DFT results

Crystal, System, Method, Remark, Result
surface reaction NH_ad → H_ad + N_ad on Ru(0001) in the presence of 9.8 coadsorbed NH per nm², supercell area of 1.02 nm², optB88-vdW//rev-vdW-DF2, not checked against measurements, "energy change of the surface reaction, each species adsorbed on its own 0.41 eV"
amorphous SiO2 with 4.1 OH per 100 Å² of surface, "reaction Ru(dmbd)(CO)3 → Ru(dmbd)(CO)2* + CO (Ru(dmbd)(CO)3 = tricarbonyl(2,3-dimethylbutadiene)ruthenium) at a full inhibitor layer of (dimethylamino)trimethylsilane (bound by SiMe3(NMe2) + H* → SiC3H9* + C2H7N; 2.8 per nm²), less one molecule per cell,, surface cell area 1.45 nm²", r2SCAN+rVV10, not checked against measurements; a spectator ligand has slipped on or left its metal; one patch of a glass that a learned potential made; the slab has a lower form, "overall reaction energy, separated reactants to separated products 1.92 eV"